[PBEsol] Cr2TaTi4W2 [C2/m]: formation energy = 0.05 eV/atom
[HSE06] Ag2Sc2Te3Se [Pc]: formation energy = -0.92 eV/atom
[r2SCAN] HfCrRuAl [F-43m], +2.4% biaxial strain in the (111) plane: volume = 16.0 Å³/atom
[r2SCAN] Al7Ta6 [R-3m], -3% uniaxial strain along [11-20], other dimensions held: density of states within about 0.4 eV of the Fermi level = 0.548 states/eV per atom, energy relative to the unstrained cell = 15.74 meV/atom, uniaxial stress, positive in tension = -10.89 GPa
[WC] Lu2O [P-3m1]: density of states within about 0.2 eV of the Fermi level = 1.004 states/eV per atom, mean Fermi velocity = 3.047 10⁵ m/s
[LDA] Mg2ScZn [I4/mmm]: density of states within about 0.2 eV of the Fermi level = 0.468 states/eV per atom
[r2SCAN] Sc6RuSe2 [P-62m], at 12 GPa: lattice constant a = 7.198 Å, lattice constant c = 3.595 Å, density = 5.444 g/cm³, mean distance to the nearest neighbour = 2.689 Å, shortest distance from Ru to its first shell of neighbours = 2.555 Å, longest distance from Ru to its first shell of neighbours = 2.555 Å
[BEEF-vdW] Ag2Pt3Ti [Cmmm]: density of states within about 0.2 eV of the Fermi level = 0.456 states/eV per atom
[PET-OMat-S (machine-learned potential)] CdLi2STe [P3m1], +3% biaxial strain in the (0001) plane: volume = 23.6 Å³/atom
[PBEsol] Co6IrPt [P-6m2]: lattice constant a = 5.104 Å, lattice constant c = 4.075 Å, density = 13.38 g/cm³, mean distance to the nearest neighbour = 2.478 Å
[PBEsol] tungsten trioxide [P-421m], -2.4% uniaxial strain along [001]: mean electron effective mass = 0.40 m_e; vs experimental value: unstrained WO3 (P21/c): electron mass 0.9 m_e (298 K, approximate value)
[rMS-RPBEl] AgGaP2Se6 [P-31c]: theoretical smallest direct gap = 0.952 eV; vs experimental value: AgGaP2Se6 (α, orthorhombic, Pbca): band gap 2.6 eV
[r2SCAN] Al3Ga5P8 [Amm2] (remark: doubtful): mean electron effective mass = 0.37 m_e
[LDA] PbGeSeO6 [P312], -0.75% uniaxial strain along [0001]: volume = 12.4 Å³/atom
[r2SCAN+rVV10] HfVS2Se2 [P-3m1]: formation energy = -1.34 eV/atom
[r2SCAN+rVV10] AlInNi2Ta2 [P-4m2]: formation energy = -0.22 eV/atom